Simulation summary

crystal & system & functional & remark & result \\
\hline
amorphous Al₂O₃ surface bearing 7.2 OH groups per nm² & reaction O-H* + WCl5 → O-WCl4* + HCl, 1.11 nm² cell & r2SCAN+rVV10 & this method missed its lab check on barriers; a lower path may exist; one patch of a glass that a learned potential made; the slab has a lower form & transition-state energy (relative to the separated reactants) -1.41 eV \\
amorphous SiO₂ surface bearing 4.1 OH groups per nm² & reaction O-[C4H12NSi]* + CoCp2 → O-Co(C5H5)* + [C4H12NSi]C5H5 (CoCp2 = bis(cyclopentadienyl)cobalt) at a full inhibitor layer of bis(dimethylamino)dimethylsilane (bound by SiMe2(NMe2)2 + H* → SiC4H12N* + C2H7N; 2.1 per nm²), 1.45 nm² cell & r2SCAN+rVV10 & not checked against measurements; from a constrained structure, not a true saddle; its electronic state is in doubt; one patch of a glass that a learned potential made; the slab has a lower form & transition-state energy (relative to the separated reactants) 3.42 eV; activation barrier (from the adsorbed state) 4.14 eV \\
amorphous HfO₂ surface bearing 6.7 OH groups per nm² & reaction [C2H5O]* + HfCp(NMe2)3 → NMe2* + [C2H5O]Hf(C5H5)(NMe2)2 (HfCp(NMe2)3 = (cyclopentadienyl)tris(dimethylamido)hafnium) at a full inhibitor layer of ethanol (bound by EtOH + OH* → C2H5O* + H2O; 5.9 per nm²), 1.19 nm² cell & rev-vdW-DF2//r2SCAN+rVV10 & not checked against measurements; a higher saddle may lie on the way; from a constrained structure, not a true saddle; one patch of a glass that a learned potential made; the constraint may raise the top & transition-state energy (relative to the separated reactants) 2.57 eV; activation barrier (from the adsorbed state) 3.27 eV \\
a-Si₃N₄ slab terminated by NH₂ (4.3 nm⁻²) and NH (4.3 nm⁻²) & reaction Ru(tmm)(CO)3 → Ru(tmm)(CO)2* + CO (Ru(tmm)(CO)3 = tricarbonyl(trimethylenemethane)ruthenium) at a full inhibitor layer of HCOOH (bound by HCOOH + NH2* → CHO2* + NH3; 4.3 per nm²), less one molecule per cell,, 1.16 nm² cell & r2SCAN+rVV10 & not checked against measurements; an unconfirmed saddle; its edge-sharing tetrahedra may be unusually reactive; one patch of a glass that a learned potential made; the slab has a lower form & transition-state energy (relative to the separated reactants) 1.05 eV; activation barrier (from the adsorbed state) 1.71 eV; shift of the transition-state energy by the inhibitor (inhibited less uninhibited surface, each at its best site) 0.13 eV \\